Simulation summary

We ran r²SCAN+rVV10 on Ag2CdSiTeSe3 in Cm and found that its acceptor ionisation energy in the hydrogen-like model is 143.4 meV, its orbit radius of an acceptor-bound hole in the hydrogenic model is 4.7 Å, its Eb (hydrogenic donor) is 14.6 meV, its effective Bohr radius of a hydrogenic donor is 46.4 Å and its static relative permittivity εr screening a point charge is 10.6.
We ran r²SCAN+rVV10 on mercury indium sulfide thiospinel and found that its acceptor ionisation energy in the hydrogen-like model is 68.7 meV, its orbit radius of an acceptor-bound hole in the hydrogenic model is 6.1 Å, its Eb (hydrogenic donor) is 4.6 meV, its effective Bohr radius of a hydrogenic donor is 90.7 Å and its static relative permittivity εr screening a point charge is 17.2.
When ordered In0.9375Ga0.0625S in Pm is calculated with r²SCAN+rVV10, the acceptor ionisation energy in the hydrogen-like model is 32.1 meV, the orbit radius of an acceptor-bound hole in the hydrogenic model is 14.7 Å, the Eb (hydrogenic donor) is 23.1 meV, the effective Bohr radius of a hydrogenic donor is 20.4 Å and the static relative permittivity εr screening a point charge is 15.0.
When stishovite (silica) is calculated with DFT-r2SCAN, the acceptor ionisation energy in the hydrogen-like model is 261.45 meV, the orbit radius of an acceptor-bound hole in the hydrogenic model is 2.8 Å, the Eb (hydrogenic donor) is 72.22 meV, the effective Bohr radius of a hydrogenic donor is 9.4 Å and the static relative permittivity εr screening a point charge is 10.5.
We ran DFT-r2SCAN on TlGaO3 in Pnma and found that its acceptor ionisation energy in the hydrogen-like model is 66.3 meV, its orbit radius of an acceptor-bound hole in the hydrogenic model is 3.9 Å, its Eb (hydrogenic donor) is 2.9 meV, its effective Bohr radius of a hydrogenic donor is 88.2 Å and its static relative permittivity εr screening a point charge is 28.3.
We ran DFT-r2SCAN on ScGeO3 in P-31m and found that its acceptor ionisation energy in the hydrogen-like model is 215.6 meV, its orbit radius of an acceptor-bound hole in the hydrogenic model is 3.0 Å, its Eb (hydrogenic donor) is 139.9 meV, its effective Bohr radius of a hydrogenic donor is 4.7 Å and its static relative permittivity εr screening a point charge is 11.4.
We ran DFT-r2SCAN on AlNaSe2 in I4/mcm and found that its acceptor ionisation energy in the hydrogen-like model is 132.1 meV, its Eb (hydrogenic donor) is 23.43 meV, its effective Bohr radius of a hydrogenic donor is 24.6 Å and its static relative permittivity εr screening a point charge is 12.5.
When La4TlNa3Se8 in R-3m is calculated with r²SCAN+rVV10, the acceptor ionisation energy in the hydrogen-like model is 29.8 meV, the orbit radius of an acceptor-bound hole in the hydrogenic model is 16.2 Å, the Eb (hydrogenic donor) is 63.0 meV, the effective Bohr radius of a hydrogenic donor is 7.9 Å and the static relative permittivity εr screening a point charge is 14.9.
When In2MgSe2S2 in Imma is calculated with r²SCAN+rVV10, the acceptor ionisation energy in the hydrogen-like model is 99.5 meV, the orbit radius of an acceptor-bound hole in the hydrogenic model is 5.1 Å, the Eb (hydrogenic donor) is 8.9 meV, the effective Bohr radius of a hydrogenic donor is 57.9 Å and the static relative permittivity εr screening a point charge is 13.9.
We ran DFT-r2SCAN on Bi2Si2O7 in C2/m and found that its acceptor ionisation energy in the hydrogen-like model is 86.9 meV, its orbit radius of an acceptor-bound hole in the hydrogenic model is 5.2 Å, its Eb (hydrogenic donor) is 62.8 meV, its effective Bohr radius of a hydrogenic donor is 6.9 Å and its static relative permittivity εr screening a point charge is 17.0.
We ran DFT-r2SCAN on NaGaSe2 in I4/mcm and found that its acceptor ionisation energy in the hydrogen-like model is 75.48 meV, its orbit radius of an acceptor-bound hole in the hydrogenic model is 7.2 Å, its Eb (hydrogenic donor) is 34.42 meV, its effective Bohr radius of a hydrogenic donor is 15.6 Å and its static relative permittivity εr screening a point charge is 13.6.
When In2HoTbO6 in Pmc2_1 is calculated with DFT-r2SCAN, the acceptor ionisation energy in the hydrogen-like model is 42.6 meV, the orbit radius of an acceptor-bound hole in the hydrogenic model is 5.4 Å, the Eb (hydrogenic donor) is 7.2 meV, the effective Bohr radius of a hydrogenic donor is 31.8 Å and the static relative permittivity εr screening a point charge is 32.0.
When InLa4K3Se8 in R-3m is calculated with r²SCAN+rVV10, the acceptor ionisation energy in the hydrogen-like model is 21.3 meV, the orbit radius of an acceptor-bound hole in the hydrogenic model is 18.4 Å, the Eb (hydrogenic donor) is 48.7 meV, the effective Bohr radius of a hydrogenic donor is 8.5 Å and the static relative permittivity εr screening a point charge is 18.8.
We ran r²SCAN+rVV10 on YLaTlRbSe4 in P2/m and found that its acceptor ionisation energy in the hydrogen-like model is 32.8 meV, its orbit radius of an acceptor-bound hole in the hydrogenic model is 13.5 Å and its static relative permittivity εr screening a point charge is 16.6.
We ran r²SCAN+rVV10 on ordered In0.875Ga0.125S in Pm and found that its acceptor ionisation energy in the hydrogen-like model is 35.8 meV, its orbit radius of an acceptor-bound hole in the hydrogenic model is 13.4 Å, its Eb (hydrogenic donor) is 24.6 meV, its effective Bohr radius of a hydrogenic donor is 19.5 Å and its static relative permittivity εr screening a point charge is 14.8.
We ran DFT-r2SCAN on ordered CdSe0.75S1.25 in R3 and found that its acceptor ionisation energy in the hydrogen-like model is 50.2 meV, its orbit radius of an acceptor-bound hole in the hydrogenic model is 10.2 Å, its Eb (hydrogenic donor) is 43.2 meV, its effective Bohr radius of a hydrogenic donor is 11.8 Å and its static relative permittivity εr screening a point charge is 14.3.